| crystal | case | functional | remark | result |
|---|---|---|---|---|
| amorphous GeSe2 | reaction Se-Se + HCl → Se-Cl + H-Se of one molecule with one Se-Se bond, at one 2.4 Å bond picked for a low transition state, with the attacked Se bonded to 1 Ge and 1 Se, and the leaving Se to 1 Ge and 1 Se at an angle of 94° to the bond | r2SCAN on r2SCAN+rVV10 geometries | barely checked against measurements; a learned potential made the glass; probably about 0.2 eV too low, to judge by coupled cluster on molecules; the highest of 2 saddles | transition-state energy (relative to the free gas and the empty glass) 1.63 eV; activation barrier (from the molecule's lowest state beside the bond) 1.22 eV |
| a-GeS2 | reaction S-S + HCl → S-Cl + H-S of one molecule with one S-S bond, typical homopolar bond of 2.06 Å, target S with 1 S and 1 Ge neighbours, departing S with 1 S and 1 Ge neighbours, making 94° with the bond | rev-vdW-DF2 on r2SCAN+rVV10 geometries | barely checked against measurements; a learned potential made the glass; probably about 0.2 eV too low, to judge by coupled cluster on molecules | transition-state energy (relative to the free gas and the empty glass) 1.36 eV; activation barrier (from the molecule's lowest state beside the bond) 1.70 eV |
| silanol-terminated SiO2(101) in the α-cristobalite structure, α_OH = 4.9 OH/nm² (single silanols only) | reaction O-Sc(C5H5)2* + O3 → O-Sc(C5H5)(C5H5O3)* (oxidant's insertion; following O-H* + ScCp3 → O-Sc(C5H5)2* + CpH; the grafted Sc is bonded to one O and one OH of the surface), periodic surface cell, 1.63 nm² | HSE06-D3(BJ)//r2SCAN+rVV10 | not checked against measurements; one determinant describes ozone poorly | transition-state energy (relative to the separated reactants) -0.08 eV; reverse barrier 1.33 eV |
| hydrogenated amorphous Si network (H12Si108) in which 10% of the atoms are H | reaction Si-H + CH3OH → Si-OCH3 + H2 of one molecule with one Si-H bond, 3 typical bonds, averaged | r2SCAN+rVV10 | barely checked against measurements; a learned potential made the glass; some cells of the glass have a lower form; probably about 0.2 eV too low, to judge by coupled cluster on molecules | transition-state energy (relative to the free gas and the empty glass) 2.05 eV |
| organosilica glass (SiCOH) with equimolar CH3 and Si (model composition Si22C22O33H66) | reaction Si-CH3 + H2S → Si-SH + CH4 of one molecule with one Si-CH3 bond, minimum over the sampled bonds of this type | r2SCAN on r2SCAN+rVV10 geometries | barely checked against measurements; the glass is a bond-switching model; probably about 0.2 eV too low, to judge by coupled cluster on molecules | transition-state energy (relative to the free gas and the empty glass) 2.12 eV |
| silicon-rich hydrogenated amorphous silicon nitride (SiN:H) with 13% H (modelled as Si52N56H16) | reaction Si-H + NH3 → Si-NH2 + H2 of one molecule with one Si-H bond, at one 1.48 Å bond picked as typical, with the attacked Si bonded to H at 1.48, N at 1.75, N at 1.76 and Si at 2.25 Å, and the leaving H to 1 Si | r2SCAN+rVV10 | barely checked against measurements; the glass is a bond-switching model; probably about 0.2 eV too low, to judge by coupled cluster on molecules | transition-state energy (relative to the free gas and the empty glass) 1.32 eV; activation barrier (from the molecule's lowest state beside the bond) 1.73 eV |
| Si28B6P4O75 model of BPSG with three B and two P for every 14 Si | reaction Si-O + CH3OH → Si-OCH3 + H-O of one molecule with one Si-O bond, attack at Si 4-fold coordinated by O, leaving O linked to 1 P and 1 Si with a 137° bond angle, one 1.64 Å bond chosen for low product energy | r2SCAN on r2SCAN+rVV10 geometries | barely checked against measurements; the glass is a bond-switching model; probably about 0.2 eV too low, to judge by coupled cluster on molecules | transition-state energy (relative to the free gas and the empty glass) 1.04 eV; activation barrier (from the molecule's lowest state beside the bond) 1.30 eV |
| a-As2Se3 | reaction Se-Se + H2O → Se-OH + H-Se of one molecule with one Se-Se bond, 3 typical bonds, averaged | PBE0-D3(BJ) on r2SCAN+rVV10 geometries | barely checked against measurements; a learned potential made the glass; probably about 0.2 eV too low, to judge by coupled cluster on molecules; many such bonds gave no path | transition-state energy (relative to the free gas and the empty glass) 1.83 eV; activation barrier (from the molecule's lowest state beside the bond) 2.22 eV |
| a-SiOCN containing 11 at.% H (Si40O40N18C10H14 cell) | reaction Si-O + H2S → Si-SH + H-O of one molecule with one Si-O bond, breaking one 1.63 Å bond, chosen for its low saddle-point energy, between an attacked Si with 4 O ligands and a leaving O linking 2 Si at an angle of 144° | PBE0-D3(BJ) on r2SCAN+rVV10 geometries | barely checked against measurements; the glass is a bond-switching model; probably about 0.2 eV too low, to judge by coupled cluster on molecules | transition-state energy (relative to the free gas and the empty glass) 0.90 eV; activation barrier (from the molecule's lowest state beside the bond) 1.57 eV |
| amorphous silicon oxycarbide with 9% C and no H (modelled as Si42C10O64) | reaction Si-C + H2S → Si-SH + H-C of one molecule with one Si-C bond, lowest found in a search over such bonds | r2SCAN+rVV10 | barely checked against measurements; the glass is a bond-switching model; probably about 0.2 eV too low, to judge by coupled cluster on molecules | transition-state energy (relative to the free gas and the empty glass) 1.52 eV |
| clean (-111) facet of monoclinic HfO2 | reaction CCTBA → CO* + C11H10Co2O5* (dissociative adsorption), periodic surface cell, 1.31 nm² | HSE06-D3(BJ)//r2SCAN+rVV10 | r2SCAN+rVV10 missed its lab check on barriers; a higher saddle may lie on the way; a lower path may exist | transition-state energy (relative to the separated reactants) 0.76 eV |
| a-La2Si2O7 | reaction Si-O + HF → Si-F + H-O of one molecule with one Si-O bond, minimum over the sampled bonds of this type | r2SCAN+rVV10 | barely checked against measurements; a learned potential made the glass; probably about 0.2 eV too low, to judge by coupled cluster on molecules; the search is unsure in glasses with a metal; the molecule may have easier ways to react; the attacked bond doesn't fully break | transition-state energy (relative to the free gas and the empty glass) -0.63 eV |